Calculated properties

Cu2AgPt [P4/mmm], Li_Ag defect, 1/8 substitution; r2SCAN+rVV10; density of states within about 0.4 eV of the Fermi level: 0.371 states/eV per atom
Ta2NbMoSe8 [Imm2], Br substituting for Se (site 4 of 4), 1 in 16; HSE03 (remark: doubtful: the cells may differ in a second way, such as a distortion that only some of them made, so their differences needn't come from the stated change); density of states within about 0.4 eV of the Fermi level: 0.407 states/eV per atom
W3MoGe2Si6 [C2/m], As substituting for Si (next to 3 Mo, 5 Si and 2 W), 1 in 18; AM05; density of states within about 0.4 eV of the Fermi level: 0.174 states/eV per atom
Ga2In2BAs5 [R3m], Si_As defect (next to 1 Ga and 3 In), 5% Si substitution; LDA; density of states within about 0.4 eV of the Fermi level: 0.101 states/eV per atom
Sn2Ag6Sr [P4/mmm]; r²SCAN; density of states within about 0.4 eV of the Fermi level: 0.279 states/eV per atom
MgSr8Ba2 [C2/m]; HSE12s; density of states within about 0.4 eV of the Fermi level: 1.259 states/eV per atom
Al4Ag8Y [C2/m], Pb_Ag defect (12-fold site), 1/16 substitution; r²SCAN; density of states within about 0.4 eV of the Fermi level: 0.294 states/eV per atom
Al2Cu3Ni [P3m1], Pt_Ni defect (next to 6 Cu and 6 Ni), 25% Pt substitution; GGA-PBEsol; density of states within about 0.4 eV of the Fermi level: 0.462 states/eV per atom; spin polarisation near the Fermi level: -5.30 %; net spin moment of the cell: 0.276 μB